DFT results

With DFT (LDA), we obtain for ScAl2CNO (R-3m) (+3% uniaxial strain along [11-20]) (remark: doubtful: the gap is so narrow that the bands may be crossed or inverted) a calculated direct band gap of 0.595 eV.

With DD-r2SCANH, we obtain for BeAg2GeS4 (I-4) a calculated direct band gap of 2.973 eV.

With WC, we obtain for HfGeN2O (I4mm) (remark: doubtful: the gap is so narrow that the bands may be crossed or inverted) a calculated direct band gap of 0.857 eV.

With PBEsol+D3, we obtain for NH4At (Imm2) (-2% biaxial strain in the (001) plane) a calculated direct band gap of 3.375 eV.